Task: estimate the r2SCAN+rVV10 result for an Au-on-Rh substitution in C15 LaRh₂ (1 out of 16) (remark: doubtful: the average over energy may be far from the value at the Fermi level itself, and can even change the other way).
Answer: DOS within ~0.4 eV of EF 0.552 states/eV per atom

Task: estimate the DFT-PBEsol result for the (001) surface of B-Ta2O5 (C2/c) (8.0 Å film).
Answer: valence band maximum below the vacuum level 8.35 eV

Task: estimate the DFT-PBEsol result for a (101̄0)-oriented surface of HfPdNiAl (P6₃mc) (10.8 Å thick).
Answer: E_vac − EF 3.97 eV

Q: What does DFT-PBEsol give for a Mn-on-Co substitution in CoPt₃ (P6̄m2) (1 out of 9) (remark: doubtful)?
A: The total spin magnetic moment of the cell is 27.63 μB.

Task: estimate the PET-OMAD-S+D3(BJ) (machine-learned potential) result for a (100)-oriented surface of Cd₅S₂Se₃ (I4̄m2) (6.3 Å thick).
Answer: surface energy σ 0.62 J/m^2

Task: estimate the mBJ result for a neutral Ba vacancy in BaYF₅ (P4/mmm) (28 atoms/cell).
Answer: total spin magnetic moment of the cell 2 μB and maximum local spin moment 0.478 μB

Task: estimate the HISS result for a (100)-oriented surface of CaMnOS (Cmc2₁) (9.4 Å thick) (remark: not the ground state).
Answer: valence band maximum below the vacuum level 5.17 eV

Task: estimate the DFT (LDA) result for paramontroseite vanadium dioxide.
Answer: net magnetization 0.33 Bohr magnetons per atom